Simulation summary

In3Ga4P3Sb4 (space group #160), under an applied pressure of 6 GPa by DFT (PBEsol) → V/N 24.9 Å3/atom
MnCo2In (space group #225) by r2SCAN meta-GGA → electronic DOS in a window of about ±0.2 eV centered on the Fermi energy 0.991 states/eV per atom, mean carrier speed at the Fermi energy 3.013 10⁵ m/s, near-EF spin polarization -57.12 %, shear modulus (VRH average) 68.79 GPa, VRH-averaged elastic modulus E 173.6 GPa, C11 172.1 GPa
CsRbLa2O4 (space group P-6m2) by HSE06+BSE → power reflection coefficient at 589 nm 11.95 %, RI at 589 nm 2.057
Na2InGaTe4 (space group #38) by HSE06 hybrid DFT → V/N 36.2 Å3/atom
LiBi4Ta3O14 (space group C2/c) by OFR2 → CBM effective mass 1.52 m_0
Pt5Ni7 (space group #21) by MEAM (force field) → shear modulus (VRH average) 75.92 GPa, VRH-averaged elastic modulus E 204.8 GPa, energy difference ΔE with respect to the P2 phase 16.35 meV per atom, Poisson's ratio νH in the Hill approximation 0.349, aggregate compressional wave velocity VP 4.677 km s⁻¹, vt (polycrystal) 2.252 km s⁻¹
Li2HgSiS3Se (space group #8), Cm configuration, 50% heteroatomic pairs by DFT (PBEsol) → calculated VBM–CBM gap 2.03 eV
Zr5GaCd2 (space group #140) by r2SCAN meta-GGA → electronic DOS in a window of about ±0.4 eV centered on the Fermi energy 1.146 states/eV per atom
Ca5Pt2Sn (space group I4/mcm), on the lattice of Sr5Pt2Sn by r2SCAN meta-GGA → bulk modulus B 18 GPa
IrN2 (space group #14), +0.5% uniaxial strain parallel to [010] by MS1 → hole effective mass mh* harmonically averaged over directions 0.398 m_0
RhFe7 (space group Fm-3m) by PBEsol+DMFT → largest lasting magnetic moment of any d shell in the paramagnetic regime 2.034 μ_B, maximum instantaneous local moment of a d shell 2.531 μ_B, quasiparticle mass enhancement factor m*/mb 4.518
CsInCdCl6 (space group #149), at the lattice parameters of CsGaCdCl6 by DD-PBE0 → calculated VBM–CBM gap 6.79 eV
Sc3VCo4 (space group #123) by r2SCAN meta-GGA → enthalpy of formation -0.16 eV atom⁻¹
Pt4NiCu5 (space group #123), +1% (001) biaxial strain by DFT (PBEsol) (remark: doubtful) → electronic DOS in a window of about ±0.2 eV centered on the Fermi energy 1.054 states/eV per atom, near-EF spin polarization -17.77 %, maximum spin magnetic moment on a single atom 0.258 μ_B
Sn5SSe3Te (space group #107), -2% uniaxial strain parallel to [001] by DFT (PBEsol) → V/N 26.5 Å3/atom
Y2PtPd3 (space group #166) by rSCAN (remark: doubtful: it includes the strain energy of another functional's geometry) → enthalpy of formation -0.92 eV atom⁻¹
cubic BaNbO3, under an applied pressure of 3 GPa by r2SCAN meta-GGA → lattice parameter along the a axis 4.078 angstrom, ρ_calc 6.812 g/cm³, average distance from each atom to its closest neighbor 2.208 angstrom, minimum distance from Ba to its nearest neighbors 2.884 angstrom, longest Ba–neighbour distance in the first coordination sphere 2.884 angstrom, dilatation ΔV/V -1.558 % [observed: BaNbO3 (perovskite, Pm-3m) at ambient pressure: a = 4.085 Å (first of two samples, powder diffraction)]
scheelite SrWO4, -1.2% (110) biaxial strain by DFT (PBEsol) → V/N 14.2 Å3/atom
NiAg2CuIn2 (space group #156) by PBEsol+DMFT → largest lasting magnetic moment of any d shell in the paramagnetic regime 0.083 μ_B, maximum instantaneous local moment of a d shell 0.949 μ_B, quasiparticle mass enhancement factor m*/mb 1.231
UNiP2 (space group #129) by PET-OMat-S (machine-learned potential) → shear modulus (VRH average) 74.93 GPa, VRH-averaged elastic modulus E 189.7 GPa, C11 232.9 GPa, C12 80.93 GPa, C13 96.40 GPa, C33 202.7 GPa
N2Te3O2 (space group #15) by rev-vdW-DF2 → average of the 2 shortest interatomic distances from the Te site 2.007 angstrom
CdSn3O4 (space group #107) by r²SCAN+rVV10 → calculated direct band gap 1.405 eV
NaBrF2 (space group #166) by DFT-LDA → V/N 16.6 Å3/atom
ZrTi2Pt3Si3 (space group #156), -1% (0001) biaxial strain by HLE16 → hole effective mass mh* harmonically averaged over directions 0.732 m_0
Y3Al3In2N8 (space group #10) by HSE06 hybrid DFT → V/N 12.1 Å3/atom
spinel MgCr2O4 by DFT (PBEsol) (remark: not the ground state) → Poisson's ratio νH in the Hill approximation 0.329, aggregate compressional wave velocity VP 8.014 km s⁻¹, vt (polycrystal) 4.045 km s⁻¹, Debye temperature from elastic constants 620.2 K
CaRu2S5O (space group #8), +2% uniaxial strain parallel to [100] by CHGNet 0.3.0 (machine-learned potential) → strain energy per atom 1.150 meV per atom, uniaxial stress (tension positive) 0.969 GPa
In2Ga2Al3As7 (space group #160) by PET-MAD-S 1.6 (machine-learned potential) → lowest q = 0 optical phonon frequency ν_opt (minus sign if imaginary) 31.75 1/cm
Ti2CoNiSi2 (space group #160) by LAK → electronic DOS in a window of about ±0.2 eV centered on the Fermi energy 0.580 states/eV per atom
AuNCO (space group #6), at the lattice parameters of AgNCO by evGW0@r²SCAN → photon energy at which the absorption coefficient reaches 10 μm⁻¹ 1.627 eV, power reflection coefficient at 589 nm 30.08 %, RI at 589 nm 3.155, Im(ñ) at 589 nm 0.887, RI at 193 nm 1.732, Im(ñ) at 193 nm 1.784
CBrF3 (space group #36) by HSE06+BSE → electron–hole binding energy of the lowest direct excitonic state 3.511 eV, lowest optically allowed excitonic transition energy 5.347 eV, refractive index n at 589 nm with electron-hole interaction 1.572
ZnAl2S4 (space group P-3m1) by MGGAC → hole effective mass mh* harmonically averaged over directions 0.600 m_0